Calculations on a 2D sheet of Hf2TiSnS8 (space group C2/m) (1-layer) with DFT-r2SCAN yield a hole mass (harmonic mean over directions) of 0.361 m_e.
With DFT-r2SCAN, we obtain for SNAS (Sr3Al3Si2NbO14) (remark: doubtful) a hole mass (harmonic mean over directions) of 2.841 m_e.
With DFT-r2SCAN, we obtain for Ba3Mg4Zn2Sb6 (space group P31m) a hole mass (harmonic mean over directions) of 0.211 m_e and an energy of mixing from BaZn2Sb2 and BaMg2Sb2 in the P-3m1 structure of 8.131 meV/atom.
With DFT-r2SCAN, we obtain for Pb2SiO4 (dilead silicate) (space group Pnma) a hole mass (harmonic mean over directions) of 1.593 m_e.
Calculations on Al2GaB3N6 (space group P31m) with DFT (LDA) yield a hole mass (harmonic mean over directions) of 0.873 m_e.
Calculations on Cs3ClBr2 (space group P-3m1) with DFT-PBEsol (remark: doubtful) yield a hole mass (harmonic mean over directions) of 1.907 m_e.
Calculations on Sn2GeSi3N8 (space group Cc) with DFT-PBEsol (remark: doubtful) yield a hole mass (harmonic mean over directions) of 1.484 m_e.
Calculations on Zn6S5Te (space group C2) with r²SCAN+D3(BJ)-ATM yield a hole mass (harmonic mean over directions) of 0.398 m_e.
Calculations on AgAlSiTe4 (space group I-4) with DFT-r2SCAN yield a hole mass (harmonic mean over directions) of 0.336 m_e, a shear modulus (Hill average) of 18.35 GPa, a Young's modulus (Hill average) of 46.14 GPa, an elastic constant C11 of 46.67 GPa, an elastic constant C12 of 19.32 GPa and an elastic constant C13 of 26.51 GPa.
Calculations on Sc4Te3SeCl4 (space group Fmm2) with SG4 (remark: doubtful) yield a hole mass (harmonic mean over directions) of 0.346 m_e.
With HISS, we obtain for In2Al3P4Sb (space group Cm) (remark: doubtful) a hole mass (harmonic mean over directions) of 0.283 m_e.
With DFT-HSE06, we obtain for CaTl2PbBr6 (space group R3) (remark: doubtful) a hole mass (harmonic mean over directions) of 1.589 m_e.
With r²SCAN+D4, we obtain for CdSbO2F (space group P2_1/m) a hole mass (harmonic mean over directions) of 0.877 m_e.
With SCAN+rVV10, we obtain for CsLiMgS2 (space group I-4m2) a hole mass (harmonic mean over directions) of 1.610 m_e.
Calculations on MgBe7C4 (space group P-43m) with DFT-PBEsol yield a hole mass (harmonic mean over directions) of 0.349 m_e, a shear modulus (Hill average) of 146.3 GPa, a Young's modulus (Hill average) of 346.4 GPa, a highest zone-centre vibration of the computed cell of 883.7 cm⁻¹, an energy of mixing from Mg2C and Be2C in the Fm-3m structure of 174.9 meV/atom and a Poisson's ratio (Hill average) of 0.184.
With DFT-r2SCAN, we obtain for SrCaSO (space group I4_1md) a hole mass (harmonic mean over directions) of 0.998 m_e.